DFT-r2SCAN predicts that H_i in alpha-quartz SiO2 (charge state -1, C1 symmetry) has a H–Si bond length at the defect of 1.512 Å and a net spin magnetic moment of 0 μ_B. RPBE at r2SCAN's lattice predicts that the v_O–H_i center in sinoite (Si2N2O) (charge state -2, C1 symmetry) has a H–Si bond length at the defect of 1.560 Å. HSE06 at r2SCAN's lattice gives the Sb_Si–H_i center in diamond cubic Si (charge state 0, C_3v symmetry) a length of the H–Si bond at the defect center in a supercell of 64 lattice sites with single-k-point sampling of 1.564 Å. HSE06 at r2SCAN's lattice predicts that Cl on C's site next to interstitial H in 4H-SiC (P63mc) (4H polytype, charge 0, Cs symmetry) has a H–Si bond length at the defect of 1.480 Å.